First-principles data

[r2SCAN+rVV10] amorphous Ga2O3 network, one H2O molecule, deepest energy well in a single cell, centered 2.3 Å from the closest atom of the undisturbed matrix, with a closest contact of 1.68 Å between H and O (remark: not checked against measurements; a learned potential made the glass; for the intact gas, which may also react with the glass): ΔE_sol (free gas → dissolved state, negative if exothermic) = -0.87 eV, zero-point energy correction to the solution energy = 0.12 eV
[LDA + Kubo-Greenwood on PBEsol geometries] hexagonal cobalt metal (Co) in P63/mmc, #194, silicon atoms randomly occupying cobalt lattice sites, defect-to-lattice-site ratio 12.0:100, initial spin moments aligned parallel, no thermal displacements, directional average, majority and minority spin channels as parallel resistors (remark: not checked against measurements; spin mixing could raise it): residual electrical resistivity = 46.4 μΩ-cm, concentration-normalised residual resistivity of the defects = 3.9 μΩ cm per % of sites
[r2SCAN+rVV10] a free-standing (100) film of 6 cation layers cut from polar orthorhombic (Pca21) HfO2, polar axis c, with 1 × (O replaced by 2 Cl) on each face per 25 Å² cell (remark: not checked against measurements): cation layer 1–2 spacing (surface layer = 1, avg. of both sides) = 2.482 Å, cation layer 2–3 spacing (surface layer = 1, avg. of both sides) = 2.595 Å, cation layer 3–4 spacing (surface layer = 1, avg. of both sides) = 2.606 Å
[ωB97M-V//ωB97X-D3(BJ)] gaseous HfCl4(NMe3), name: tetrachloro(trimethylamine)hafnium: cation ΔE_relax (neutral geometry → loosely bound fragments) = -2.11 eV, anion energy change on optimisation from the neutral molecule's geometry = -0.38 eV
[transition-state theory on optB88-vdW//r2SCAN+rVV10] amorphous Ta2O5 with 4.7 OH per nm², MoO2Cl2 adsorbed on a full inhibitor layer of butanethiol (bound by BuSH + OH* → C4H9S* + H2O; 3.1 per nm²), less one molecule per cell,, 1.27 nm² cell, gas at 10 Pa (remark: not checked against measurements; one patch of a glass that a learned potential made; the slab has a lower form; with estimated vibrations): log10 of the equilibrium site occupancy (fraction of sites) by the intact molecule at 400 °C, neglecting reactions = -6.0
[TASK on r2SCAN geometries] tungsten-doped R3m InGaZnO4 with a dopant concentration of 3.1×10²¹ cm⁻³ (25% of the gallium sites), crystal with separate Ga and Zn layers, neutral dopants in a periodic supercell, undoped r2SCAN lattice parameters, C_s site symmetry, without SOC (remark: not checked against measurements; another form is close in energy, and other methods may prefer it; dopant states pin the Fermi level, so the carrier count is an estimate): W character of the CBM = 17 %, CB edge exchange splitting (minority spin minus majority spin) = 0.805 eV
[r2SCAN on r2SCAN+rVV10 geometries] OH-terminated α-cristobalite SiO2(101) bearing 4.9 single Si–OH groups per square nanometer, O atom (in C9H17HfN2O3; bonded to H and O; donating an H bond to O) of the adsorbed product of the step O-Hf(C5H5)(NMe2)2* + O3 → O-Hf(C5H5)(NMe2)(NMeCH2-OOOH)* (earlier: HfCp(NMe2)3 binds at O-H and loses NMe2 as HNMe2), adsorption density 0.61 nm⁻² (remark: the product may have lower forms; less sure, as electrons probably drifted into a level that the hole pulls down): final-state Bader charge of O, including the core-hole charge = -0.43 e, number of electrons gained by the adsorbate on core-hole formation from Bader analysis, which overestimates the charge transfer = 0.10
[DFT (r2SCAN)] polar Pca2₁ phase of HfO2 with 6.25 cat.% Sc and compensating vacancies on 1.56% of O sites, (111) film, biaxial strain ε = -3%, one quasi-random cation arrangement in a Hf30Sc2O63 cell (remark: not checked against measurements): average low-frequency dielectric constant at constant strain = 20.2, through-thickness static dielectric constant at fixed strain = 21.7, average high-frequency dielectric constant ε_∞ = 4.70, static dielectric constant along the long a axis at fixed strain = 17.8, b-axis static k value at fixed strain = 21.0, ε_cc(0) at fixed strain, c being the polar axis = 21.7
[DFT (r2SCAN)] cubic indium monoarsenide (InAs) in F-43m, #216, interstitial-type Frank partial dislocation, partial with b = 1/3⟨111⟩ bounding a (111) stacking fault, ξ ∥ ⟨110⟩, lowest-energy core of those found, dipole supercell with cores 22 Å apart (remark: not checked against measurements): Kb²/4π = 0.261 eV/Å, mean dislocation formation volume per unit length for the As and In cores = -0.1 Å³/Å
[ωB97X-D3(BJ)] gaseous HfCp2(OMe)2⁻, doublet, anion of: bis(cyclopentadienyl)dimethoxohafnium (remark: more diffuse functions might bind the anion more; the ion is at best metastable): lowest Hirshfeld spin population on one cyclopentadienyl ligand = 0.22, highest Hirshfeld spin population on one cyclopentadienyl ligand = 0.23, integrated Hirshfeld spin density on each methoxo ligand = 0.05
[transition-state theory on HSE06-D3(BJ)//r2SCAN+rVV10] a-Al2O3 slab with 7.2 surface OH per nm², reaction O-H* + SnCl4 → O-SnCl3* + HCl, supercell area 1.11 nm², p_gas = 10 Pa (remark: r2SCAN+rVV10 missed its lab check on sticking probabilities; one patch of a glass that a learned potential made; other bonds change too; the adsorbed product is no minimum; the products lie above the transition state; the slab has a lower form): log10(net TOF / s⁻¹) at 150 °C, without competing reactions = 2.9, log10(net TOF / s⁻¹) at 250 °C, without competing reactions = 4.1, log10(net TOF / s⁻¹) at 350 °C, without competing reactions = 4.1, log10(net TOF / s⁻¹) at 450 °C, without competing reactions = 4.0
[DD-RSH-CAM] alpha-beryllium monoxide, Cu on the Be site (remark: the carriers may be the host's own; a charge may not be stable; this method missed its lab check): most positive thermodynamically stable charge state = 2 e